{"compound": "BaPdAgZn (11-20)", "space_group": "R3m", "system": "9.0 Å film", "method": "HSE", "remark": "doubtful", "N(E) within ~0.2 eV of E_F [states/eV per atom]": 0.353}